First-principles data

clean rutile SnO2(110) slab, ordered monolayer of the carboxylic acid C13H10O2 (R-COOH → RCOO* + H*, R = biphenyl-4-yl, H* on a surface anion), 3.11 molecules per nm², 2 per cell by optB88-vdW on rev-vdW-DF2 geometries (remark: not checked against measurements; sensitive to the slab's thickness) → reaction energy per molecule (from the uncoated surface and the gas, negative if favourable) -3.13 eV
bare Cu(110), ordered monolayer of the carboxylic acid C7H6O2 (R-COOH → RCOO* + ½ H2, R = phenyl), 4.46 molecules per nm², 2 per cell by rev-vdW-DF2 (remark: not checked against measurements; a thicker slab binds a little more weakly) → reaction energy per molecule (from the uncoated surface and the gas, negative if favourable) -1.48 eV, reaction energy per area (from the uncoated surface and the gas, negative if favourable) -6.6 eV/nm²
Co(0001) (clean surface), ordered monolayer of the phosphonic acid C12H24F3O3P (R-PO(OH)2 → RPO3H* + ½ H2, R = 12,12,12-trifluorododecyl), 4.76 molecules per nm², 1 per cell by r2SCAN+rVV10 on rev-vdW-DF2 geometries (remark: not checked against measurements) → reaction energy per molecule (from the uncoated surface and the gas, negative if favourable) -2.80 eV, work function of the uncoated surface 5.09 eV
bare Al(111), ordered monolayer of the phosphonic acid C11H25O4P (R-PO(OH)2 → RPO3H* + ½ H2, R = 11-hydroxyundecyl), 3.63 molecules per nm², 1 per cell by BEEF-vdW on rev-vdW-DF2 geometries (remark: not checked against measurements; a thicker slab binds a little more weakly) → reaction energy per molecule (from the uncoated surface and the gas, negative if favourable) -2.96 eV
bare θ-TaN(0001), ending in Ta, ordered monolayer of the amine C6H7N (R-NH2 → RNH2*, R = phenyl), 4.48 molecules per nm², 2 per cell by BEEF-vdW on rev-vdW-DF2 geometries (remark: not checked against measurements; the uncoated surface has a lower, rebuilt form; a ring has leant over, and binds through its carbons) → reaction energy per molecule (from the uncoated surface and the gas, negative if favourable) -1.42 eV
bare GaN(10-10), ordered monolayer of the phosphonic acid C6H6F9O3P (R-PO(OH)2 → RPO3H* + H*, R = 1H,1H,2H,2H-perfluorohexyl, H* on a surface anion), 2.43 molecules per nm², 2 per cell by optB88-vdW on rev-vdW-DF2 geometries (remark: not checked against measurements; protons moved, so the layer isn't quite the equation's product) → reaction energy per molecule (from the uncoated surface and the gas, negative if favourable) -5.88 eV